Computed values

When InPd4Mg3 [I4/mmm, No. 139] is calculated with r2SCAN, the states at the Fermi level per eV per atom of its element (Pd 4d) is 0.23, the states at the Fermi level per eV per atom of its element (In 5s) is 0.094 and the states at the Fermi level per eV per atom of its element (In 5p) is 0.63.
We ran r2SCAN on Fe8Nb3Mg [R3m, No. 160] and found that its resistivity times mean free path along worst axis is 20.6 ×10⁻¹⁶ Ω m² and its spin polarisation of current is 1 %.
When CdVO3Cl [Pnma] is calculated with r2SCAN, the electron mass (along b) is 4.0 m_e and the electron mass (along c) is 10 m_e.
We ran r2SCAN+rVV10 on La4YS4 [I4/m] and found that its states at the Fermi level per eV per atom of its element (La 5d) is 0.90, its states at the Fermi level per eV per atom of its element (La 4f) is 0.17, its states at the Fermi level per eV per atom of its element (Y 4d) is 1.18 and its states at the Fermi level per eV per atom of its element (S 3p) is 0.069.